r2SCAN+rVV10 run on uncovered (111) face of aluminum, Ga atom (in C4H10Ga; bonded to 2 C, and to 3 Al of the surface) of reacted GaEt3 (split into C4H10Ga (on Al) and C2H5 (on Al)), at a coverage of 0.91/nm² (remark: other products may be lower) finished: shortest bond length Ga-C = 2.00 Å, longest bond length Ga-C = 2.01 Å, shortest bond length Ga-Al (to the surface) = 2.70 Å, longest bond length Ga-Al (to the surface) = 2.77 Å, height above the adsorbate-free surface's top heavy atom = 2.2 Å